DFT results

1. NH₂/NH-terminated β-Si₃N₄(0001) with 6.0 NH₂ nm⁻² and 6.0 NH nm⁻², Si atom (in H5N2Si; bonded to 2 H and N, and to N of the surface) of the adsorbed product of the step N-SiH2Cl* + N2H4 → N-SiH2(NHNH2)* + HCl (earlier: SiH2Cl2 binds at N-H and loses Cl as HCl), at a coverage of 0.67/nm²: r2SCAN+rVV10 (remark: the product may have lower forms) length of the Si–H bond 1.49 Å, length of the Si–N bond 1.73 Å, Si–N bond length to the surface 1.70 Å, z coordinate relative to the highest non-hydrogen atom of the slab without adsorbate 1.6 Å
2. Ge(100)-(2×1) slab with one OH at the same end of every dimer in a row and one H at the opposite end, Si atom (in SiH2; bonded to 2 H, and to O and Ge of the surface) of reacted Si2H6 (split into H3OSi (with OH from the slab, on Ge) and H4Si (with no bond to the surface)), at a coverage of 0.78/nm²: r2SCAN+rVV10 (remark: other products may be lower) length of the Si–H bond 1.48 Å, Si–O bond length to the surface 1.67 Å, Si–Ge bond length to the surface 2.39 Å, z coordinate relative to the highest non-hydrogen atom of the slab without adsorbate 0.5 Å